(-111) face of bare monoclinic HfO2, ordered monolayer of the phosphonic acid C2H7O3P (R-PO(OH)2 → RPO3H* + H*, R = ethyl, H* on a surface anion), 1-molecule cell, 2.29 molecules/nm² by BEEF-vdW on rev-vdW-DF2 geometries (remark: this kind of calculation missed its lab check; such changes were mostly too negative; protons moved, so the layer isn't quite the equation's product) → change in work function on coating (the step in the vacuum level, with no band bending) -1.29 eV
wurtzite-type GaN with calcium substituted on 16.7% and germanium on 16.7% of the cation sites, zero external stress, random alloy modelled by one Ga32Ca8Ge8N48 SQS by DFT-LDA (remark: not checked against measurements) → lattice constant a 3.240 Å, lattice constant c 5.222 Å
a-InZnO (In:Zn = 2:1), In atom (bonded to 5 O at 2.10 to 2.23 Å), defect-free quenched configuration #2 by r²SCAN (remark: such values missed their lab check, which had only other elements; a learned potential made the glass) → quadrupole coupling C_Q of ¹¹⁵In 218 MHz, field-gradient asymmetry η 0.71
Al5Mo (R-3c), Al vacancy, the 12c Al site by r²SCAN → relaxation volume (192-site supercell) -3.9 Å³, distance from the vacant site to the nearest Al atom 2.58 Å
the reaction CH2C(O)O* + O* → CHC(O)O* + OH* on Mo(321) by RPBE//rev-vdW-DF2 (remark: not checked against measurements) → reaction energy (each species adsorbed separately) 0.23 eV
a-InGaZnO (In:Ga:Zn = 2:1:1), O atom (bonded to 4 In; 2.78 Å from the defect) at interstitial H (charge +1; as a hydroxyl; nearest metals Zn at 2.5 Å, In at 2.5 Å, In at 2.6 Å, Ga at 2.7 Å and In at 3.1 Å) by r²SCAN (remark: such values missed their lab check; a learned potential made the glass) → quadrupole coupling C_Q of ¹⁷O -1.97 MHz, field-gradient asymmetry η 0.80
ruthenium metal (P63/mmc), step along [0001] on the (10-10) surface, monolayer-high step on the unreconstructed (4-1-30) vicinal surface, 9.4 Å wide terraces with closely spaced top two planes, PBEsol minimum-energy edge termination with 7-fold coordinated Ru as its least coordinated atom by RPBE on rescaled PBEsol geometries (remark: such dipoles came out smaller than the few measured ones) → step dipole moment per period (positive if it lowers the work function) 0.218 D
solid Ba(C9H23N3)(C2H12B2N)2 (C9H23N3 has SMILES CN(C)CCN(C)CCN(C)C, C2H12B2N has SMILES [BH3-][N+]([BH3-])(C)C), molecular solid, space group: P21/c, formula units per primitive cell: 4 by PBE0-D4//rev-vdW-DF2 (remark: the same calculation in rev-vdW-DF2 missed its lab check on differences between like compounds) → static sublimation energy (no vibrations) 130.6 kJ/mol, sublimation enthalpy at 298 K (estimated as the static energy minus 2RT) 125.7 kJ/mol, D4 dispersion part of the static sublimation energy 120.9 kJ/mol
organosilicate glass (SiCOH) with two methyl groups to three Si (modelled as Si27C18O45H54), reaction Si-O + CH3OH → Si-OCH3 + H-O of one molecule with one Si-O bond, at one 1.62 Å bond picked as typical, with the attacked Si bonded to 4 O, and the leaving O to 2 Si at an angle of 139° to the bond by transition-state theory on r2SCAN+rVV10 (remark: not checked against measurements; the glass is a bond-switching model; no tunnelling or back reaction) → log10 of the prefactor in s⁻¹ (including the zero-point term, 900 °C) 12.0
low-density non-crystalline InGaZnO4 (mass density 4.75 g/cm³), In atom (bonded to 5 O at 2.03 to 2.20 Å), defect-free quenched configuration #7 by r²SCAN (remark: such values missed their lab check, which had only other elements; a learned potential made the glass) → quadrupole coupling C_Q of ¹¹⁵In 163 MHz, field-gradient asymmetry η 0.57
gas-phase reaction WF6 + Si(NH2)4 → W(NHSi(NH2)3)F5 + HF, second reactant: a molecular model of an amino group; surface modeled: silicon nitride by ωB97X-D3(BJ) → reaction entropy at 298 K and 1 bar 9.7 J/(mol K), zero-point contribution to the reaction enthalpy -9.3 kJ/mol
In single atom on a free-standing 1H-TaS2 monolayer with a single O-for-S substitution in the top S layer, adatom site after deposition from below by rev-vdW-DF2 (remark: the same calculation in r2SCAN+rVV10 missed its lab check) → height above the sheet's mid-plane -3.77 Å
gas-phase reaction TiOCl2⁻ → TiCl2 + O⁻ by ωB97M-V//ωB97X-D3(BJ) (remark: not checked against measurements; unsure, as CCSD(T) disagrees) → dissociation energy at 0 K 7.43 eV
reaction H2* + O* → OH* + H* on Al-terminated RuAl(100) by rev-vdW-DF2 → H-H distance in the transition state (breaking bond) 0.90 Å, H-O distance in the transition state (forming bond) 1.47 Å, magnitude of the transition state's imaginary frequency (rigid slab) 621 cm-1, net Bader charge on the adsorbate in the transition state -1.69 e, zero-point correction to the forward barrier 0.06 eV
Si0.5Ge0.5(100)-(2×1), with one H on each dimer atom, etch step H2O2(g) → H2O (near the surface, with no covalent bond to it) + O (on its neighbour Ge and the site's own Si), with the surface's Ge-Si parted (the first reaction of H2O2 near the Si-Ge dimer bond of (*Ge)2(*GeH)SiH), one Si at the site coordinated before the step to H at 1.49 Å and Ge at 2.38, 2.39 and 2.44 Å, 1.22 nm² simulation cell by HSE06-D3(BJ)//r2SCAN+rVV10 (remark: not checked against measurements; one random arrangement of the alloy) → adsorption energy before reaction (negative if bound) -0.22 eV, reaction energy (from the separated reactants to the product) -4.06 eV
the gas-phase ion-pair formation e⁻ + CHClI → CHCl⁺ + I⁻ + e⁻ by CCSD(T)//ωB97X-D3(BJ) (remark: not checked against measurements) → thermochemical threshold energy at 0 K 8.50 eV
β-Si3N4(0001) with 6.0 NH2 and 6.0 NH per nm², reaction N-H* + SiMe3(NC4H8) → N-SiMe3* + pyrrolidine (first ligand exchange), 1.50 nm² cell by r2SCAN+rVV10 → zero-point correction to the activation barrier (from the adsorbed state) -0.03 eV, zero-point correction to the transition-state energy (relative to the separated reactants) -0.03 eV, zero-point correction to the adsorption energy before reaction 0.00 eV, zero-point correction to the reaction energy (from the separated reactants to the separated products) 0.04 eV
surface reaction Rh(CH3)(PF3)2(ads) + H(ads) → Rh(PF3)2(ads) + CH4(ads) on Rh(111) by RPBE//rev-vdW-DF2 → activation barrier from the separately adsorbed reactants 0.58 eV
diamond cubic Si (Fd-3m), Ta on Si's site by HSE → zero phonon line (hole capture at charge -1) 0.83 eV, relaxation energy (hole capture at charge -1) 0.09 eV, mean phonon energy (hole capture at charge -1) 37 meV, lower bound on the Huang Rhys factor (hole capture at charge -1) 2.3, classical barrier to nonradiative capture (hole capture at charge -1) 1.59 eV, emission peak if radiative (hole capture at charge -1) 0.74 eV
gaseous BF, name: boron monofluoride by ωB97X-D3(BJ) → Hirshfeld charge on the B atom 0.08 e, Hirshfeld charge on the F atom -0.08 e
gaseous AlEt, name: ethylaluminium by ωB97M-V//ωB97X-D3(BJ) → Al 3s share of the orbital emptied by vertical ionization 33 %, C 2p share of the orbital emptied by vertical ionization 29 %, Al 3p share of the orbital emptied by vertical ionization 25 %, H 1s share of the orbital emptied by vertical ionization 4 %, share of the orbital emptied by vertical ionization that lies outside the free atoms' occupied shells 5 %, root-mean-square radius of the orbital emptied by vertical ionization 1.9 Å
acetylacetone (enol) adsorbed on α-cristobalite SiO2(101) with 4.9 F per nm², coverage 0.61 per nm², intact by HSE06-D3//r2SCAN+rVV10 (remark: not checked against measurements) → adsorption energy (negative if bound) -0.54 eV
the reaction Ir(Me-amd)(CO)2* → Ir(CH3NC(CH3)NCH2)(CO)2* + H* on Ir(111), Me-amd: N,N'-dimethylacetamidinate by optB88-vdW//rev-vdW-DF2 (remark: the same calculation in rev-vdW-DF2 missed its lab check; the barrier may be too low, as DFT didn't follow the whole path) → activation barrier from the adsorbed reactant 0.52 eV, energy of the transition state relative to the gas-phase reactant -2.84 eV
table salt (Fm-3m), cleavage on the (110) plane, both surfaces Na–Cl terminated, initial interplanar distance 1.98 Å at the cleavage plane by r²SCAN → density of broken bonds 18.1 per nm², longitudinal elastic stiffness along the plane's normal 50 GPa
HCl adsorbate on a clean RuO2(110) substrate, coverage 0.85 per nm², reacted: split into Cl (on Ru) and H (on O), 1 Cl-H bond opened by rev-vdW-DF2 → shortest bond from adsorbate Cl to surface Ru 2.34 Å
Σ17 (334)[1-10] symmetric tilt grain boundary in bcc Nb by LAK + Landauer transport (remark: the same calculation in r2SCAN missed its lab check) → specific resistance 0.524 fΩ m², mean electron reflection probability 49.2 %, Landauer conductance per area 0.9386 ×10¹⁵ S/m²
B-tantala, interstitial silver atom by r2SCAN with HSE06 band edges (remark: a lower state may be missing; less sure for a partly filled d or f shell; an unsure finite-size correction; the host's gap is unsure) → transition level above valence band (+4/+3) 0.87 eV, transition level below conduction band (+4/+3) 3.87 eV
non-crystalline Ga2O3, random O atom, pristine structure by LAK with a full core hole on r2SCAN geometries (remark: such values missed their lab check; a learned potential made the glass) → onset of the O K-edge absorption (where the cross-section reaches 0.25 Mb, with 1 eV broadening, calibrated to ZnO's measured peak, mean over 32 sites) 532.85 eV, onset of the O K-edge absorption (where the cross-section reaches 0.25 Mb, with 1 eV broadening, calibrated to ZnO's measured peak, lowest of 32 sites) 532.23 eV, onset of the O K-edge absorption (where the cross-section reaches 0.25 Mb, with 1 eV broadening, calibrated to ZnO's measured peak, highest of 32 sites) 533.77 eV, scatter (1σ) of the onset of the O K-edge absorption (over 32 sites) 0.33 eV, onset of the O K-edge absorption (where the cross-section reaches 0.25 Mb, with 1 eV broadening, calibrated to ZnO's measured peak, mean over the 28 sites where it's bonded to 3 Ga) 532.86 eV, onset of the O K-edge absorption (where the cross-section reaches 0.25 Mb, with 1 eV broadening, calibrated to ZnO's measured peak, mean over the 4 sites where it's bonded to 4 Ga) 532.73 eV
a free-standing (110) film of 8 cation layers cut from polar orthorhombic (Pca21) Hf0.5Zr0.5O2, polar axis c, Hf and Zr in alternate planes, with 3 H2O taken up on each face per 37 Å² cell by one-shot HSE06 on r2SCAN+rVV10 orbitals and geometries (remark: not checked against measurements; sensitive to the arrangement of H; the k-mesh can miss a band edge) → ionisation energy (mean of both faces) 6.64 eV, electron affinity (mean of both faces) 0.68 eV, theoretical band gap (counting any surface states) 5.96 eV
pair of neutral Tc and Tl atoms in vacuum, lowest-lying state found, central collision (b = 0), energy in the centre-of-mass frame by scalar-relativistic Hartree-Fock (remark: not checked against measurements; lacks spin-orbit coupling, which matters here) → distance of closest approach (at 3 eV) 2.177 Å, distance of closest approach (at 10 eV) 1.870 Å, distance of closest approach (at 30 eV) 1.589 Å, distance of closest approach (at 100 eV) 1.261 Å
vacuum-separated Hf0.5Zr0.5O2 (100) slab containing 6 cation planes and constructed from the non-centrosymmetric orthorhombic structure (space group Pca2_1), polar axis c, Hf and Zr in alternate planes, 1×2 cell, bare, doped with 2 Gd for Hf and 1 O vacancy per 51 Å² cell, dopants in the middle layers by r2SCAN on r2SCAN+rVV10 geometries (remark: not checked against measurements; the doped film is only metastable; its sign can depend on which middle layer the dopants took) → change on doping in the vacuum-level step (face with the higher vacuum level before doping minus face with the lower vacuum level before doping) -0.44 eV
N-doped diamond (Fd-3m) with [N] = 2.8×10²¹ cm⁻³ (1.56 at.% on C sites), periodic doping, neutral charge state, lattice vectors held at pristine r2SCAN values, 3m symmetry at the dopant, SOC off by r²SCAN (remark: not checked against measurements; other states lie between the host-like edges) → theoretical change in the band gap on doping (between the host-like band edges) -0.056 eV